Within HSE06 on r2SCAN geometries, an O atom (bonded to 3 Ga; 3.70 Å from the defect) at an O vacancy (charge 0; the missing O was bonded to 1 In, 1 Ga and 1 Zn; nearest metals Ga at 1.6 Å, Zn at 1.8 Å, In at 2.5 Å, Zn at 3.2 Å and Ga at 3.3 Å) in amorphous 1:2:1 indium-gallium-zinc oxide (remark: such values missed their lab check; a learned potential made the glass) is found to have a ¹⁷O quadrupolar coupling constant C_Q of 5.31 MHz.
Within LAK on r2SCAN geometries, an O atom (bonded to 2 Ga and 1 Zn; 3.94 Å from the defect) at an O vacancy (charge +2; the missing O was bonded to 1 Ga and 3 Zn; nearest metals Zn at 2.3 Å, Zn at 2.8 Å, Zn at 3.3 Å, Zn at 3.3 Å and Zn at 3.6 Å) in a-GaZnO (Ga:Zn = 1:2) (remark: such values missed their lab check; a learned potential made the glass; includes a lasting rearrangement of the glass) is found to have a ¹⁷O quadrupolar coupling constant C_Q of 4.38 MHz.